Simulation summary

PBE+D3 gives a freestanding sheet of Sb₂Te₃ (space group R3̄m) (1 layer) a conduction band minimum below the vacuum level of 3.31 eV.
DFT-LDA predicts that a bismuth-on-selenium substitution (Bi_Se) in a sheet of ordered AlTe₀.₅Se₀.₅ (1 in 12) (remark: doubtful) has a conduction band minimum below the vacuum level of 5.17 eV.